First-principles data

amorphous Ga$_2$O$_3$ (a-Ga$_2$O$_3$), 13 O atoms (those within 4 Å of the defect) at interstitial H (charge -1; as H on metal; nearest metals Ga at 1.6 Å, Ga at 2.8 Å, Ga at 2.9 Å, Ga at 3.0 Å and Ga at 3.2 Å); r2SCAN meta-GGA (remark: not checked against measurements; a learned potential made the glass; usually not the lowest form at this charge; without the cell's charged background, about 0.2 eV higher per unit of positive charge); mean initial-state ΔE$_B$(O 1s) relative to the same atoms with no defect -0.26 eV